conversion of adsorbed CH2C(C)C(C)CH2O and adsorbed oxygen into adsorbed CH2C(C)C(C)CHO and adsorbed OH on Ru(0001)
functional: rev-vdW-DF2
remark: this method missed its lab check
reaction barrier referenced to the separately adsorbed reactants: 1.79 eV

Al(CH3)3_ads + MoO2I2_ads → Al(CH3)3I_ads + MoO2I_ads over Mo(110)
functional: optB88-vdW//rev-vdW-DF2
remark: the same calculation in rev-vdW-DF2 missed its lab check; close to its periodic image, so may depend on the cell's size; only an estimate, as no saddle converged
reaction barrier referenced to the separately adsorbed reactants: 1.18 eV